Computed values

Crystal, Symmetry, Case, Functional, Result
Zr2FeNiSb2, I-42d, -, DFT-HSE06, calculated bandgap 0.94 eV
RhAsSe, P213, "carriers: holes, per-atom: 0.1", DFT-r2SCAN, superconducting T_c at 0.1 holes/atom (r2SCAN) 7.5 K; r2SCAN superconducting transition temperature from anisotropic theory with 0.1 holes per atom 7.8 K; EPC constant λ at a p-type doping level of 0.1 holes/atom (r2SCAN) 0.70; logarithmic average phonon frequency ω_log at 0.1 holes per atom in r2SCAN 19.0 meV
SiP, P4_2/m, "temperature: 300, carriers: holes, doping: 19", DFT-r2SCAN, calculated electronic band gap of the bands employed 1.43 eV
Cs11BaYZr5As12, P1, -, DFT-r2SCAN, net spin moment 0.00 Bohr magnetons per atom